DFT results

formula & case & functional & remark & log10 of the net turnover frequency in s⁻¹ at 250 °C, neglecting competing reactions & log10 of the net turnover frequency in s⁻¹ at 400 °C, neglecting competing reactions & log10 of the net turnover frequency in s⁻¹ at 550 °C, neglecting competing reactions \\
\hline
pristine (100) surface of TiN & reaction [C4H9O3P]H* + MoO2Cl2 → [C4H9O3P]MoO2Cl* + HCl at a full inhibitor layer of butylphosphonic acid (bound by BuPO3H2 → PC4H10O3* + ½ H2; 5.6 per nm²), less one molecule per cell,, 1.78 nm² cell, gas at 10 Pa & transition-state theory on r²SCAN+rVV10 & not checked against measurements; from a constrained structure, not a true saddle; the adsorbed precursor is ionized, so this holds only at about one per cell; the top may be a constrained point on the way into the layer; with estimated vibrations & -0.8 & -1.0 & -1.1 \\